Computed values

[r²SCAN] rhombohedral LuMn26Co27 (R3m): density = 8.32 g/cm³, energy above competing phases = 104 meV/atom, cohesive energy = 4.09 eV/atom, states at Fermi level = 0.79 per eV per atom
[r²SCAN] tetragonal EuZr6WO16 (I-4m2): density = 6.89 g/cm³, energy above competing phases = 91 meV/atom, cohesive energy = 7.16 eV/atom
[r²SCAN] Y2Bi12ScIrO24 (R-3): density = 8.25 g/cm³, energy above competing phases = 57 meV/atom, cohesive energy = 4.57 eV/atom
[r²SCAN] cubic ThMnNi4 (F-43m): density = 10.13 g/cm³, energy above competing phases = 34 meV/atom, cohesive energy = 4.95 eV/atom, states at Fermi level = 0.38 per eV per atom
[r²SCAN] tetragonal MgBeTe2 (I-42d): density = 4.32 g/cm³, energy above competing phases = 39 meV/atom, cohesive energy = 3.24 eV/atom
[r²SCAN] tetragonal CuNi14CoTh16N32 (I4): density = 10.33 g/cm³, energy above competing phases = 39 meV/atom, cohesive energy = 6.09 eV/atom, states at Fermi level = 0.14 per eV per atom
[r2SCAN+rVV10] monoclinic Rb2BeSiTe2Se2 (C2/c): density = 4.01 g/cm³, energy above competing phases = 30 meV/atom, cohesive energy = 3.49 eV/atom
[r²SCAN] orthorhombic CrTi2O6 (Cmmm): density = 4.44 g/cm³, energy above competing phases = 37 meV/atom, cohesive energy = 6.23 eV/atom, states at Fermi level = 0.14 per eV per atom
[r2SCAN+rVV10] monoclinic B2TeF6 (P2_1): density = 2.91 g/cm³, energy above competing phases = 40 meV/atom, cohesive energy = 4.91 eV/atom
[r²SCAN] orthorhombic Ca3MgS4 (Cmmm): density = 2.61 g/cm³, energy above competing phases = 35 meV/atom, cohesive energy = 4.70 eV/atom
[r²SCAN] orthorhombic ZrAsSe (Immm): density = 6.57 g/cm³, cohesive energy = 4.97 eV/atom, states at Fermi level = 0.134 per eV per atom
[r²SCAN] orthorhombic BaAgO2 (Pnma): density = 6.79 g/cm³, energy above competing phases = 57 meV/atom, cohesive energy = 4.21 eV/atom
[r²SCAN] trigonal SrGe4O9 (P321): density = 4.85 g/cm³, energy above competing phases = -3 meV/atom, cohesive energy = 5.10 eV/atom
[r2SCAN+rVV10] tetragonal Pb2TeF2 (I4/mmm): density = 8.66 g/cm³, energy above competing phases = 66 meV/atom, cohesive energy = 3.78 eV/atom
[SCAN] orthorhombic HfMnSi (Pnma): density = 9.43 g/cm³, states at Fermi level = 0.23 per eV per atom
[r2SCAN+rVV10] trigonal CaAg2Te2 (P-3m1): density = 6.26 g/cm³, energy above competing phases = 23 meV/atom, cohesive energy = 3.49 eV/atom
[r2SCAN+rVV10] cubic Zn3BeO4 (P-43m): density = 5.43 g/cm³, cohesive energy = 4.47 eV/atom
[r²SCAN] NiIn4Nb5O20 (P2/c): density = 6.10 g/cm³, energy above competing phases = 37 meV/atom, cohesive energy = 5.84 eV/atom
[r2SCAN+rVV10] monoclinic Tl3In(PO4)4 (P2/m): density = 6.04 g/cm³, energy above competing phases = 0 meV/atom, cohesive energy = 4.80 eV/atom
[r²SCAN] trigonal Pb9Nb8S16F18 (P-3): density = 5.78 g/cm³, energy above competing phases = 113 meV/atom, cohesive energy = 4.60 eV/atom, states at Fermi level = 0.28 per eV per atom
[r²SCAN] hexagonal Li2O2 (P6_3/mmc): density = 2.39 g/cm³, energy above competing phases = -34 meV/atom, cohesive energy = 3.74 eV/atom; vs experiment: density = 2.36 g/cm³ (hexagonal)
[r²SCAN] RHO-type zeolite SiO2 (Im-3m): density = 1.45 g/cm³, energy above competing phases = 22 meV/atom, cohesive energy = 6.45 eV/atom; vs experiment: SiO2 (phase not stated): density = 2.65 g/cm³ (crystalline); SiO2 (α-quartz, P3121): cohesive energy = 6.41 eV per atom
[r²SCAN] trigonal Ni2GaSn2 (P-3m1): density = 8.41 g/cm³, energy above competing phases = 150 meV/atom, cohesive energy = 3.84 eV/atom, states at Fermi level = 0.53 per eV per atom
[r²SCAN] monoclinic Ag2Ge13O24 (P2_1/c): density = 6.28 g/cm³, energy above competing phases = 37 meV/atom, cohesive energy = 4.83 eV/atom, states at Fermi level = 0.02 per eV per atom